Simulation summary

WTi6O12 in R-3, (10-11) facet, t_film = 11.3 Å by r2SCAN+D3(BJ) -> net moment 0.1 μB per atom
Pd4Cr in I4/m by r2SCAN+SOC (remark: not the ground state) -> net moment 0.7 μB per atom